First-principles data

MgMo2Ir3 [P4/mmm] by r²SCAN -> absorption cross section per particle volume (C_abs/V) for a small sphere immersed in water, 400 to 700 nm 9.0 μm²/μm³, absorption cross section per particle volume (C_abs/V) for a small sphere immersed in water, 700 to 1350 nm 3.6 μm²/μm³
Cs3CuF6 [C2/m] by r²SCAN -> total magnetic moment per atom 0.0 μB/atom
Zr4Sb2AsP [P-3m1] by r²SCAN -> density of states at the Fermi level with spin-orbit coupling 0.26 per eV per atom
Li4Sc3InS8 [R-3m] by r²SCAN -> hole effective mass in the ab plane 0.83 m₀, c-axis hole effective mass 1.2 m₀
K2LiAlH6 [R-3m] by r²SCAN -> avg. Bader vol. (K) 19.5 Å³, avg. Bader vol. (Li) 3.6 Å³, avg. Bader vol. (Al) 4.6 Å³, avg. Bader vol. (H) 12.3 Å³
Ti4C2Se [Cmcm] by r²SCAN -> unscreened Drude plasma energy 2.83 eV, minimum principal-axis bare plasma energy ħω_p,min 2.36 eV, energy of the lowest plasmon mode 21.00 eV, solar absorptance αs (opaque) 46 %, visible light transmission (VLT) through a 10 nm film 29 %, hyperbolic window width 0.00 eV
Sc6Pt5 [Immm] by r²SCAN -> calculated E_gap 0.0 eV
Ba3Al10TiO20 [C2/m] by r2SCAN with spin–orbit coupling -> energy separation of the spin-split valence bands 0.00 meV, α (VB spin splitting) 0.00 eV Å, spin splitting ΔCB 0.00 meV, CB spin-splitting coefficient α 0.00 eV Å
(C4H6O2N2)(C2H2O4)·2H2O [P-1] by r²SCAN -> non-SOC r2SCAN band gap 4.07 eV
Ta2Ru3 [I4/mmm] by r²SCAN -> elastic constant C11 376 GPa, elastic constant C12 259 GPa, elastic constant C13 166 GPa, elastic constant C33 363 GPa, elastic constant C44 84.7 GPa, elastic constant C66 127 GPa
KRuO4 [I41/a] by r²SCAN -> per-atom electron population of the occupied K(3p) states 6.0, VBM-referenced center of mass of the occupied K 3p partial DOS -12.55 eV, per-atom electron population of the occupied Ru(4d) states 5.2, VBM-referenced center of mass of the occupied Ru 4d partial DOS -6.79 eV, per-atom electron population of the occupied O(2p) states 4.7, VBM-referenced center of mass of the occupied O 2p partial DOS -4.03 eV
NaPaSe2 [R-3m] by HSE06 -> calculated E_gap 0.0 eV
Rb2Zn(SeO4)2·6H2O [P21/c] by HSE06 -> calculated E_gap 6.0 eV
BaSnGe [P3m1] by r²SCAN -> mean atomic volume 32 A^3/atom
Mg5AgZn4 [P4/mmm] by r²SCAN -> lightness in the CIE L*a*b* color space 93, color coordinate a* 5, yellowness (b*) 0.00, chroma C* 5
Rb2NaPuBr5 [Cmc2_1] by r2SCAN+U -> per-atom electron population of the occupied Br(4p) states 5.6, VBM-referenced center of mass of the occupied Br 4p partial DOS -4.82 eV
Au2Zn3Al [Cmcm] by r²SCAN -> avg. Bader vol. (Au) 23.7 Å³, avg. Bader vol. (Zn) 16.9 Å³, avg. Bader vol. (Al) 8.8 Å³
SrFeSi [P4/nmm] by r2SCAN+rVV10 -> E_f -0.3 eV per atom
GdPb3 [Pm-3m] by r²SCAN -> absorption cross section per particle volume (C_abs/V) for a small sphere immersed in water, 400 to 700 nm 13 μm²/μm³, absorption cross section per particle volume (C_abs/V) for a small sphere immersed in water, 700 to 1350 nm 2.9 μm²/μm³
LiWCl6 [P1] by r2SCAN+U+rVV10 -> in-plane electron mass 6.6 m₀, electron density-of-states effective mass 3.3 m₀, CB effective density of states at 300 K 1.5e+20 per cm³, energy difference from the first conduction band to the next with the same spin 0.01 eV, spin splitting between the conduction band edges 0.17 eV, mh 12 m₀
Sc2CS [R-3m] by r²SCAN -> K0 132 GPa
KTlSc2S4 [P-6m2] by r²SCAN -> electric field gradient Vzz at K -3.04 ×10²¹ V/m², EFG asymmetry parameter η at the K site 0.00, magnitude of the K quadrupole coupling constant 4.44 MHz, highest nuclear quadrupole resonance frequency of potassium 2.22 MHz, electric field gradient Vzz at Tl -9.79 ×10²¹ V/m², EFG asymmetry parameter η at the Tl site 0.00
Tc6PdPt [P-6m2] by r²SCAN -> density of states at the Fermi level with spin-orbit coupling 0.38 per eV per atom
C8H7N3OS [P2_1/c] by r2SCAN+rVV10 -> me* 2.00 m₀
SrS2 [Immm] by r2SCAN+rVV10 -> hole eff. mass (a direction) 0.51 m₀, c-axis hole effective mass 0.65 m₀, effective hole mass parallel to b 0.69 m₀
Sr2Ni3Si2 [Pmma] by r²SCAN -> E_f -0.5 eV per atom
RbCdRuCl6 [C2] by r2SCAN+rVV10 -> valence band edge splitting ΔEv between spin channels 0.35 eV, energy of the other spin channel's band edge above the conduction band minimum 1.35 eV
Rb2TiW3O12 [C2] by r²SCAN -> per-atom electron population of the occupied Rb(4p) states 6.0, VBM-referenced center of mass of the occupied Rb 4p partial DOS -8.89 eV, per-atom electron population of the occupied Ti(3d) states 1.9, VBM-referenced center of mass of the occupied Ti 3d partial DOS -2.85 eV, per-atom electron population of the occupied W(5d) states 3.1, VBM-referenced center of mass of the occupied W 5d partial DOS -4.10 eV
Sc3IrPd2 [P4/mmm] by r²SCAN -> reflectance at 450 nm 30 %, reflectance at 550 nm 44 %, reflectance at 633 nm 51 %, reflectance at 650 nm 53 %
Sc3NbPt12 [P4/mmm] by r²SCAN -> Sc 3d contribution to N(EF) in states per eV per Sc atom 0.10, Nb 4d contribution to N(EF) in states per eV per Nb atom 0.22, Pt 5d contribution to N(EF) in states per eV per Pt atom 0.51
cesium tetraphenylborate (C24H20BCs) [I-42m] by r2SCAN+rVV10 -> G 4.1 GPa, elastic modulus 10.6 GPa, Poisson's coefficient ν 0.30, ρ 1.49 g/cm^3, incompressibility K 8.8 GPa, AU 2.1
Sr5Mg4In [P4/mmm] by r²SCAN (remark: metallic, and in good metals electrons carry most of the heat) -> K/μ 1.61, vl 3.70 km s⁻¹, transverse sound velocity 2.16 km s⁻¹, average sound velocity 2.39 km s⁻¹, TD 215 K, theoretical minimum κL 0.41 W/m·K